Simulation summary

According to r2SCAN+rVV10, a Ta atom (in Cl3H2NTa; bonded to N and 3 Cl, and to N of the surface) of the adsorbed product of the step N-TaCl4* + NH3 → N-TaCl3(NH2)* + HCl (earlier: TaCl5 binds at N-H and loses Cl as HCl) on β-Si3N4(0001) termination carrying 6.0 NH2 + 6.0 NH per nm² (adsorbate coverage of 0.67 per nm²) (remark: the product may have lower forms) has a tantalum–nitrogen bond length of 2.01 Å, a minimum bond distance r_min(Ta–Cl) of 2.37 Å, a longest Ta–Cl bond length of 2.38 Å, a Ta–N bond length to the surface of 1.82 Å and a z coordinate relative to the highest non-hydrogen atom of the slab without adsorbate of 1.8 Å.